- α-AlF3(01-12), five-coordinated site, reaction Al* + 3 F* + 3 C2H6(g) → Al vacancy + Al(C2H5)3(g) + 3 HF(g) at a top Al atom (originally bonded to 5 F), 1.92 nm^2 surface supercell: rev-vdW-DF2//r²SCAN+rVV10 (remark: r2SCAN+rVV10 missed its lab check on which materials etch) net reaction energy per atom removed 10.75 eV
- OH-covered monoclinic HfO2(-111) (2.3 terminal OH nm⁻², 2.3 bridging OH nm⁻²), band of the Hf-O stretch of OH bonded to Hf (one mode per cell) at the reacting site after the step O-H* + HfI4 → O-HfI3* + HI, supercell cross-section 1.3 nm²: DFT (PBEsol) (remark: not checked against measurements; the product may have lower forms; rough, from few k-points) per-cell infrared absorption intensity summed over x and y in the surface plane 67 km/mol
- AlHI2(ads) → AlI2(ads) + H(ads) on Al-terminated Al3Ti(110): rev-vdW-DF2 (remark: this method puts whole depositions too far uphill) ΔE of reaction with adsorbates at infinite separation 0.01 eV
- aqueous [LaCl2(H2O)7]⁺, capped square antiprismatic, singlet: B3LYP-D4/C-PCM with no outer waters O-H bond distance (most positive H) 0.971 Å, E_ZPE 439.2 kJ/mol, number of atoms directly bonded to the lanthanum atom 9